DFT results

In₃Ga₂PAs₄ (Imm2)
functional: PBEsol
ΔH_f: -0.23 eV per atom

AgAlSiS₄ (I4̄), +1% biaxial (001) strain at constant perpendicular cell length
functional: r2SCAN
remark: without LO-TO splitting
highest phonon wavenumber at q = 0 (without LO–TO splitting): 519 cm-1

LaAuZn2Ga (F222)
functional: r2SCAN
near-Fermi-level density of states (DOS, window half-width ≈ 0.4 eV): 0.573 states/eV per atom
maximum zone-centre vibrational frequency of the computational cell: 221.0 cm-1

TaNbMn (Imma)
functional: WC
magnetic moment: 0.29 Bohr magnetons per atom

ScInAl₂N₄ (P4̄m2)
functional: SevenNet-0 (machine-learned potential)
lowest zone-centre optic mode frequency (negative when imaginary): 119.8 cm-1

BaCuInSn2 (Imm2)
functional: GAM
near-Fermi-level density of states (DOS, window half-width ≈ 0.2 eV): 0.332 states/eV per atom

PdAg₂Br₆ (P3̄1m)
functional: r2SCAN
ΔH_f: -0.49 eV per atom

CaLaNO (R3m)
functional: PBEsol
bulk modulus: 112 GPa

HgCd₃SeTe₃ (P3m1)
functional: PBEsol
ΔH_f: -0.35 eV per atom

AsCl₂Br (P1), 6 GPa
functional: LDA
calculated E_g (direct): 1.101 eV

half-Heusler ZrCoSb
functional: r²SCAN+SOC
V/N: 18.6 Å3/atom

BaSiP2O8 (C2/m)
functional: r²SCAN+D4
lowest zone-centre optic mode frequency (negative when imaginary): 90.40 cm-1
one-third of the trace of the high-frequency dielectric tensor: 2.738
long-wavelength refractive index n_∞ averaged over polarisation directions: 1.655

CsK₂BiF₆ (R3)
functional: r2SCAN
calculated band gap E_g: 5.36 eV

In₄BAs₂PSb₂ (Cm), (001)-plane biaxial strain: -0.8%
functional: MACE-MPA-0 (machine-learned potential)
energy relative to the unstrained structure: 0.785 meV/atom
mean in-plane stress (negative in compression): -0.567 GPa

CaYNi₂As₂ (P3̄m1)
functional: r2SCAN
electrical resistivity at 300 K: 16.5 μΩ·cm

lanthanum oxide fluoride (LaOF) (P4/nmm), lattice parameters set to PrOF values
functional: HSE06
calculated band gap E_g: 3.77 eV

CsAlSe2 (Ama2)
functional: r2SCAN
ΔH_f: -1.37 eV per atom

Zr₅TiSn₂ (I4/mmm)
functional: SevenNet-l3i5 (machine-learned potential)
Voigt–Reuss–Hill shear modulus: 28.00 GPa
VRH-averaged elastic modulus E: 77.27 GPa
maximum zone-centre vibrational frequency of the computational cell: 158.4 cm-1
alloy formation enthalpy from the Pm3̄m parent compounds Ti₃Sn and Zr₃Sn: 14.96 meV/atom
Poisson's ratio (Hill): 0.380
longitudinal sound velocity v_l (polycrystalline): 4.524 km/s

CsPbInCl₆ (P312)
functional: PBEsol+D3(BJ)
remark: doubtful
harmonic average of the effective mass of holes over crystal directions: 6.979 mₑ

Rb₂InLuS₄ (P2/m)
functional: r2SCAN
V/N: 25.9 Å3/atom

Mg₂HgZn₂Se₅ (R3m)
functional: HSE06
V/N: 25.7 Å3/atom

Pb₂BiNbO₆ (C2/m)
functional: r2SCAN
harmonic average of the effective mass of holes over crystal directions: 0.492 mₑ

Sc2SnN (R-3m)
functional: RPA@r²SCAN
ΔH_f: -1.33 eV per atom

ZnIn2TiO6 (R3), -4.5% uniaxial strain along [0001]
functional: SevenNet-l3i5 (machine-learned potential)
energy relative to the unstrained structure: 3.485 meV/atom
uniaxial stress σ (positive in tension): -2.687 GPa